Calculated properties

r²SCAN gives orthorhombic Ta8Pt (space group Fmmm) a G of 69.1 GPa, a Young's modulus of elasticity of 187 GPa, a Poisson's ratio of 0.36, a volumetric mass density of 17.2 g/cc, a bulk modulus (K) of 216 GPa and a universal anisotropy of 0.22.
r²SCAN gives Mg2GaAl (space group C2/m) a G of 32.3 GPa, a Young's modulus of elasticity of 81.4 GPa, a Poisson's ratio of 0.26, a volumetric mass density of 3.23 g/cc, a bulk modulus (K) of 56.5 GPa and a universal anisotropy of 0.07.
r²SCAN gives tetragonal TaGaAs (space group P4/nmm) a G of 90.0 GPa, a Young's modulus of elasticity of 226 GPa, a Poisson's ratio of 0.26, a volumetric mass density of 10.7 g/cc, a bulk modulus (K) of 154 GPa and a universal anisotropy of 0.62.
r2SCAN+U predicts that rhombohedral Mg2FeIrO6 (space group R3) has a G of 85.6 GPa, a Young's modulus of elasticity of 222 GPa, a Poisson's ratio of 0.30, a volumetric mass density of 6.32 g/cc, a bulk modulus (K) of 181 GPa and a universal anisotropy of 0.07.
r²SCAN predicts that hexagonal GaAl2C (space group P63/mmc) has a G of 58.5 GPa, a Young's modulus of elasticity of 150 GPa, a Poisson's ratio of 0.28, a volumetric mass density of 4.22 g/cc, a bulk modulus (K) of 114 GPa and a universal anisotropy of 3.5.
r²SCAN predicts that monoclinic ScWN3 (space group P21/m) has a G of 61.8 GPa, a Young's modulus of elasticity of 162 GPa, a Poisson's ratio of 0.31, a volumetric mass density of 6.48 g/cc, a bulk modulus (K) of 140 GPa and a universal anisotropy of 0.80.
r²SCAN gives cubic IrSi2 (space group Fm-3m) a G of 28.4 GPa, a Young's modulus of elasticity of 81.5 GPa, a Poisson's ratio of 0.43, a volumetric mass density of 9.02 g/cc, a bulk modulus (K) of 201 GPa and a universal anisotropy of 1.4.
r2SCAN+U predicts that 8H-barium manganite (space group P63/mmc) has a G of 57.1 GPa, a Young's modulus of elasticity of 147 GPa, a Poisson's ratio of 0.28, a volumetric mass density of 6.07 g/cc, a bulk modulus (K) of 112 GPa and a universal anisotropy of 1.0. As measured, BaMnO3 (β, hexagonal, P63/mmc) has a density of 6.07 g/cm³ (pycnometry).
r2SCAN+U gives CrTiMoO6 (space group P42nm) a G of 116 GPa, a Young's modulus of elasticity of 299 GPa, a Poisson's ratio of 0.29, a volumetric mass density of 5.11 g/cc, a bulk modulus (K) of 236 GPa and a universal anisotropy of 1.3.
r²SCAN gives Pd4Te (space group P-421c) a G of 27.2 GPa, a Young's modulus of elasticity of 76.6 GPa, a Poisson's ratio of 0.41, a volumetric mass density of 10.7 g/cc, a bulk modulus (K) of 139 GPa and a universal anisotropy of 1.2. When Pd4Te (primitive cubic) is measured, the density is 11.4 g/cm³ (pycnometry).
r²SCAN gives tetragonal Zr10NiSnSb4 (space group I422) a G of 57.1 GPa, a Young's modulus of elasticity of 148 GPa, a Poisson's ratio of 0.29, a volumetric mass density of 7.59 g/cc, a bulk modulus (K) of 117 GPa and a universal anisotropy of 0.49.
r²SCAN gives monoclinic NbNi4P16 (space group C2/c) a G of 88.3 GPa, a Young's modulus of elasticity of 216 GPa, a Poisson's ratio of 0.23, a volumetric mass density of 4.41 g/cc, a bulk modulus (K) of 131 GPa and a universal anisotropy of 0.06.